Task: estimate the r²SCAN result for EuO8P2Sn (C2/m, no. 12).
Answer: resistivity–mean free path product along the worst axis 684 ×10⁻¹⁶ Ω m² and charge-current spin polarization Pj 41 %

Task: estimate the r²SCAN result for GaIrSr (P4/nmm, no. 129).
Answer: resistivity–mean free path product along the worst axis 455 ×10⁻¹⁶ Ω m²

Task: estimate the r²SCAN result for Cu4Ga3GeSr2 (P-4m2, no. 115).
Answer: resistivity–mean free path product along the worst axis 45.1 ×10⁻¹⁶ Ω m²

Task: estimate the r²SCAN result for AlCuGe2La (I-4m2, no. 119).
Answer: resistivity–mean free path product along the worst axis 20.8 ×10⁻¹⁶ Ω m²